RbRa2Ni2F9 (space group R3m) / r2SCAN+U / rms vibrational amplitude of rubidium along a single axis at T = 298 K 0.114 angstrom / rms vibrational amplitude of radium along a single axis at T = 298 K 0.090 angstrom / rms vibrational amplitude of nickel along a single axis at T = 298 K 0.081 angstrom / rms vibrational amplitude of fluorine along a single axis at T = 298 K 0.114 angstrom
TiTaVO6 (titanium tantalum vanadium oxide) (space group P42nm, no. 102) / r2SCAN+U / rms vibrational amplitude of titanium along a single axis at T = 298 K 0.080 angstrom / rms vibrational amplitude of tantalum along a single axis at T = 298 K 0.070 angstrom / rms vibrational amplitude of vanadium along a single axis at T = 298 K 0.061 angstrom / rms vibrational amplitude of oxygen along a single axis at T = 298 K 0.077 angstrom